PBEsol ΔSCF on r²SCAN+rVV10 geometries run on fluorinated monoclinic HfO2(-111), with 18.3 F per nm², surface F atom (bonded to Hf; 0.5 Å below the adsorbate-free surface's top heavy atom) beside intact adsorbed BuSH, coverage 0.76 per nm² (remark: its lab check passed, but had no case like this; the surface is metastable, as it has a lower form; a bond of the surface opens) finished: binding energy E_b of the fluorine 1s level with respect to the vacuum level of the surface without adsorbates (calibrated to one measured line) = 691.07 eV